Simulation summary

scalar-relativistic r²SCAN gives the Zr + Cd system (two neutral atoms in free space) (lowest electronic state found, classical scattering by the repulsive part of the potential, Cd striking Zr at rest, by laboratory energy) (remark: not checked against measurements) a nuclear stopping cross-section Sn(E) at E = 223 eV of 558 eV Å², a nuclear stopping cross-section Sn(E) at E = 670 eV of 1050 eV Å², a nuclear stopping cross-section Sn(E) at E = 2232 eV of 2000 eV Å² and a nuclear stopping cross-section Sn(E) at E = 6697 eV of 3210 eV Å².
scalar-relativistic r²SCAN gives an isolated pair of neutral Li and I atoms (lowest electronic state found, classical scattering by the repulsive part of the potential, Li striking I at rest, by laboratory energy) (remark: not checked against measurements) a nuclear stopping cross-section Sn(E) at E = 105 eV of 24.3 eV Å², a nuclear stopping cross-section Sn(E) at E = 316 eV of 38.1 eV Å², a nuclear stopping cross-section Sn(E) at E = 1055 eV of 53.1 eV Å² and a nuclear stopping cross-section Sn(E) at E = 3164 eV of 63.0 eV Å².
scalar-relativistic r²SCAN predicts that the Cd + Tl system (two neutral atoms in free space) (lowest electronic state found, classical scattering by the repulsive part of the potential, Tl striking Cd at rest, by laboratory energy) (remark: not checked against measurements) has a nuclear stopping cross-section Sn(E) at E = 282 eV of 757 eV Å², a nuclear stopping cross-section Sn(E) at E = 845 eV of 1490 eV Å², a nuclear stopping cross-section Sn(E) at E = 2818 eV of 2850 eV Å² and a nuclear stopping cross-section Sn(E) at E = 8454 eV of 4800 eV Å².
scalar-relativistic r²SCAN predicts that the Ne + V system (two neutral atoms in free space) (lowest electronic state found, classical scattering by the repulsive part of the potential, Ne striking V at rest, by laboratory energy) (remark: not checked against measurements) has a nuclear stopping cross-section Sn(E) at E = 140 eV of 146 eV Å², a nuclear stopping cross-section Sn(E) at E = 419 eV of 232 eV Å², a nuclear stopping cross-section Sn(E) at E = 1396 eV of 372 eV Å² and a nuclear stopping cross-section Sn(E) at E = 4188 eV of 483 eV Å².
scalar-relativistic r²SCAN gives the Nb + Pd system (two neutral atoms in free space) (lowest electronic state found, classical scattering by the repulsive part of the potential, Nb striking Pd at rest, by laboratory energy) (remark: not checked against measurements) a nuclear stopping cross-section Sn(E) at E = 187 eV of 426 eV Å², a nuclear stopping cross-section Sn(E) at E = 562 eV of 849 eV Å², a nuclear stopping cross-section Sn(E) at E = 1873 eV of 1660 eV Å² and a nuclear stopping cross-section Sn(E) at E = 5619 eV of 2670 eV Å².
scalar-relativistic r²SCAN gives the Mo + Re system (two neutral atoms in free space) (lowest electronic state found, classical scattering by the repulsive part of the potential, Mo striking Re at rest, by laboratory energy) (remark: not checked against measurements) a nuclear stopping cross-section Sn(E) at E = 152 eV of 318 eV Å², a nuclear stopping cross-section Sn(E) at E = 455 eV of 655 eV Å², a nuclear stopping cross-section Sn(E) at E = 1515 eV of 1310 eV Å² and a nuclear stopping cross-section Sn(E) at E = 4546 eV of 2210 eV Å².
scalar-relativistic r²SCAN gives the C + Xe system (two neutral atoms in free space) (lowest electronic state found, classical scattering by the repulsive part of the potential, Xe striking C at rest, by laboratory energy) (remark: not checked against measurements) a nuclear stopping cross-section Sn(E) at E = 1193 eV of 584 eV Å², a nuclear stopping cross-section Sn(E) at E = 3579 eV of 967 eV Å², a nuclear stopping cross-section Sn(E) at E = 11931 eV of 1490 eV Å² and a nuclear stopping cross-section Sn(E) at E = 35793 eV of 1920 eV Å².
scalar-relativistic r²SCAN gives an isolated pair of neutral Fe and Pd atoms (lowest electronic state found, classical scattering by the repulsive part of the potential, Pd striking Fe at rest, by laboratory energy) (remark: not checked against measurements) a nuclear stopping cross-section Sn(E) at E = 291 eV of 505 eV Å², a nuclear stopping cross-section Sn(E) at E = 872 eV of 960 eV Å², a nuclear stopping cross-section Sn(E) at E = 2906 eV of 1810 eV Å² and a nuclear stopping cross-section Sn(E) at E = 8717 eV of 2940 eV Å².
scalar-relativistic r²SCAN gives the Se + Xe system (two neutral atoms in free space) (lowest electronic state found, classical scattering by the repulsive part of the potential, Se striking Xe at rest, by laboratory energy) (remark: not checked against measurements) a nuclear stopping cross-section Sn(E) at E = 160 eV of 402 eV Å², a nuclear stopping cross-section Sn(E) at E = 480 eV of 739 eV Å², a nuclear stopping cross-section Sn(E) at E = 1601 eV of 1340 eV Å² and a nuclear stopping cross-section Sn(E) at E = 4804 eV of 2100 eV Å².
scalar-relativistic r²SCAN predicts that the Cu + Ir system (two neutral atoms in free space) (lowest electronic state found, classical scattering by the repulsive part of the potential, Ir striking Cu at rest, by laboratory energy) (remark: not checked against measurements) has a nuclear stopping cross-section Sn(E) at E = 402 eV of 640 eV Å², a nuclear stopping cross-section Sn(E) at E = 1207 eV of 1250 eV Å², a nuclear stopping cross-section Sn(E) at E = 4025 eV of 2430 eV Å² and a nuclear stopping cross-section Sn(E) at E = 12075 eV of 4130 eV Å².
scalar-relativistic r²SCAN gives the Ag + I system (two neutral atoms in free space) (lowest electronic state found, classical scattering by the repulsive part of the potential, I striking Ag at rest, by laboratory energy) (remark: not checked against measurements) a nuclear stopping cross-section Sn(E) at E = 218 eV of 581 eV Å², a nuclear stopping cross-section Sn(E) at E = 653 eV of 1160 eV Å², a nuclear stopping cross-section Sn(E) at E = 2176 eV of 2200 eV Å² and a nuclear stopping cross-section Sn(E) at E = 6529 eV of 3570 eV Å².
scalar-relativistic r²SCAN predicts that the O + Ag system (two neutral atoms in free space) (lowest electronic state found, classical scattering by the repulsive part of the potential, Ag striking O at rest, by laboratory energy) (remark: not checked against measurements) has a nuclear stopping cross-section Sn(E) at E = 774 eV of 480 eV Å², a nuclear stopping cross-section Sn(E) at E = 2323 eV of 858 eV Å², a nuclear stopping cross-section Sn(E) at E = 7742 eV of 1460 eV Å² and a nuclear stopping cross-section Sn(E) at E = 23227 eV of 2010 eV Å².
scalar-relativistic r²SCAN predicts that the I + Tl system (two neutral atoms in free space) (lowest electronic state found, classical scattering by the repulsive part of the potential, Tl striking I at rest, by laboratory energy) (remark: not checked against measurements) has a nuclear stopping cross-section Sn(E) at E = 261 eV of 752 eV Å², a nuclear stopping cross-section Sn(E) at E = 783 eV of 1480 eV Å², a nuclear stopping cross-section Sn(E) at E = 2611 eV of 2890 eV Å² and a nuclear stopping cross-section Sn(E) at E = 7832 eV of 4830 eV Å².
scalar-relativistic r²SCAN gives an isolated pair of neutral Ni and La atoms (lowest electronic state found, classical scattering by the repulsive part of the potential, Ni striking La at rest, by laboratory energy) (remark: not checked against measurements) a nuclear stopping cross-section Sn(E) at E = 142 eV of 240 eV Å², a nuclear stopping cross-section Sn(E) at E = 427 eV of 478 eV Å², a nuclear stopping cross-section Sn(E) at E = 1423 eV of 922 eV Å² and a nuclear stopping cross-section Sn(E) at E = 4268 eV of 1480 eV Å².
scalar-relativistic r²SCAN gives the V + Tl system (two neutral atoms in free space) (lowest electronic state found, classical scattering by the repulsive part of the potential, V striking Tl at rest, by laboratory energy) (remark: not checked against measurements) a nuclear stopping cross-section Sn(E) at E = 125 eV of 192 eV Å², a nuclear stopping cross-section Sn(E) at E = 375 eV of 353 eV Å², a nuclear stopping cross-section Sn(E) at E = 1249 eV of 646 eV Å² and a nuclear stopping cross-section Sn(E) at E = 3748 eV of 1050 eV Å².
scalar-relativistic r²SCAN gives the Se + Hg system (two neutral atoms in free space) (lowest electronic state found, classical scattering by the repulsive part of the potential, Se striking Hg at rest, by laboratory energy) (remark: not checked against measurements) a nuclear stopping cross-section Sn(E) at E = 139 eV of 279 eV Å², a nuclear stopping cross-section Sn(E) at E = 418 eV of 549 eV Å², a nuclear stopping cross-section Sn(E) at E = 1394 eV of 1050 eV Å² and a nuclear stopping cross-section Sn(E) at E = 4181 eV of 1730 eV Å².
scalar-relativistic r²SCAN gives the Ag + Sb system (two neutral atoms in free space) (lowest electronic state found, classical scattering by the repulsive part of the potential, Ag striking Sb at rest, by laboratory energy) (remark: not checked against measurements) a nuclear stopping cross-section Sn(E) at E = 189 eV of 506 eV Å², a nuclear stopping cross-section Sn(E) at E = 566 eV of 998 eV Å², a nuclear stopping cross-section Sn(E) at E = 1886 eV of 1860 eV Å² and a nuclear stopping cross-section Sn(E) at E = 5658 eV of 3060 eV Å².
scalar-relativistic r²SCAN gives the Zn + Pb system (two neutral atoms in free space) (lowest electronic state found, classical scattering by the repulsive part of the potential, Zn striking Pb at rest, by laboratory energy) (remark: not checked against measurements) a nuclear stopping cross-section Sn(E) at E = 132 eV of 231 eV Å², a nuclear stopping cross-section Sn(E) at E = 395 eV of 450 eV Å², a nuclear stopping cross-section Sn(E) at E = 1316 eV of 844 eV Å² and a nuclear stopping cross-section Sn(E) at E = 3947 eV of 1400 eV Å².
scalar-relativistic r²SCAN predicts that the Rh + W system (two neutral atoms in free space) (lowest electronic state found, classical scattering by the repulsive part of the potential, W striking Rh at rest, by laboratory energy) (remark: not checked against measurements) has a nuclear stopping cross-section Sn(E) at E = 279 eV of 609 eV Å², a nuclear stopping cross-section Sn(E) at E = 836 eV of 1250 eV Å², a nuclear stopping cross-section Sn(E) at E = 2786 eV of 2500 eV Å² and a nuclear stopping cross-section Sn(E) at E = 8359 eV of 4250 eV Å².
scalar-relativistic r²SCAN predicts that the Ga + Au system (two neutral atoms in free space) (lowest electronic state found, classical scattering by the repulsive part of the potential, Au striking Ga at rest, by laboratory energy) (remark: not checked against measurements) has a nuclear stopping cross-section Sn(E) at E = 382 eV of 695 eV Å², a nuclear stopping cross-section Sn(E) at E = 1147 eV of 1360 eV Å², a nuclear stopping cross-section Sn(E) at E = 3825 eV of 2540 eV Å² and a nuclear stopping cross-section Sn(E) at E = 11475 eV of 4270 eV Å².
scalar-relativistic r²SCAN gives the Cl + Ta system (two neutral atoms in free space) (lowest electronic state found, classical scattering by the repulsive part of the potential, Cl striking Ta at rest, by laboratory energy) (remark: not checked against measurements) a nuclear stopping cross-section Sn(E) at E = 120 eV of 135 eV Å², a nuclear stopping cross-section Sn(E) at E = 359 eV of 251 eV Å², a nuclear stopping cross-section Sn(E) at E = 1196 eV of 443 eV Å² and a nuclear stopping cross-section Sn(E) at E = 3588 eV of 686 eV Å².
scalar-relativistic r²SCAN predicts that an isolated pair of neutral Cu and Nb atoms (lowest electronic state found, classical scattering by the repulsive part of the potential, Cu striking Nb at rest, by laboratory energy) (remark: not checked against measurements) has a nuclear stopping cross-section Sn(E) at E = 168 eV of 312 eV Å², a nuclear stopping cross-section Sn(E) at E = 505 eV of 593 eV Å², a nuclear stopping cross-section Sn(E) at E = 1684 eV of 1120 eV Å² and a nuclear stopping cross-section Sn(E) at E = 5052 eV of 1810 eV Å².
scalar-relativistic r²SCAN gives the Mn + Cd system (two neutral atoms in free space) (lowest electronic state found, classical scattering by the repulsive part of the potential, Mn striking Cd at rest, by laboratory energy) (remark: not checked against measurements) a nuclear stopping cross-section Sn(E) at E = 149 eV of 285 eV Å², a nuclear stopping cross-section Sn(E) at E = 447 eV of 513 eV Å², a nuclear stopping cross-section Sn(E) at E = 1489 eV of 924 eV Å² and a nuclear stopping cross-section Sn(E) at E = 4466 eV of 1480 eV Å².
scalar-relativistic r²SCAN predicts that the Fe + Y system (two neutral atoms in free space) (lowest electronic state found, classical scattering by the repulsive part of the potential, Fe striking Y at rest, by laboratory energy) (remark: not checked against measurements) has a nuclear stopping cross-section Sn(E) at E = 163 eV of 275 eV Å², a nuclear stopping cross-section Sn(E) at E = 488 eV of 539 eV Å², a nuclear stopping cross-section Sn(E) at E = 1628 eV of 1030 eV Å² and a nuclear stopping cross-section Sn(E) at E = 4884 eV of 1590 eV Å².